1. gaseous InCl3(py), name: trichloro(pyridine)indium: binary-encounter-Bethe (BEB) theory on Hartree-Fock orbitals with an ωB97M-V threshold (remark: this method missed its lab check) peak total electron-impact ionization cross section 24.1 Å²
2. gaseous AlF3(CO), name: carbonyltrifluoroaluminium: binary-encounter-Bethe (BEB) theory on G0W0 levels//ωB97X-D3(BJ) (remark: this method missed its lab check) peak total electron-impact ionization cross section 8.25 Å²
3. gaseous TaF4(NCO), name: tetrafluoro(isocyanato)tantalum: binary-encounter-Bethe (BEB) theory on G0W0 levels//ωB97X-D3(BJ) (remark: not checked against measurements) peak total electron-impact ionization cross section 12.6 Å², electron energy at the peak of the ionization cross section 108 eV
4. gaseous Al(OMe)3, name: trimethoxoaluminium: binary-encounter-Bethe (BEB) theory on Hartree-Fock orbitals with an ωB97M-V threshold (remark: this method missed its lab check) peak total electron-impact ionization cross section 15.3 Å²